Simulation summary

- W₂Mo₃(100) surface (C2/m), 6.5 Å slab: PBE workfunction 4.1 eV
- molybdenum(001) surface, 11.0 Å slab: SCAN workfunction 3.9 eV [experiment: work function 4.53 eV (bcc, single crystal, (001) face)]
- CoFe(100) surface (Cmmm), 5.6 Å slab: PBEsol workfunction 4.2 eV
- Hf₂TiCN₂(001) surface (I4/mmm), 13.7 Å slab: r2SCAN+SOC workfunction 2.3 eV
- TaCr₂(101̄0) surface (P6₃/mmc), 12.6 Å slab: r²SCAN (remark: doubtful) workfunction 4.3 eV
- vanadium oxymonochloride, 2D slab: revPBE workfunction 5.2 eV
- AlCu(112̄0) surface (P6̄m2), 6.9 Å slab: r²SCAN workfunction 4.2 eV
- beta-disilver telluride(001) surface (P2₁/c), 3.9 Å slab: PBE workfunction 4.1 eV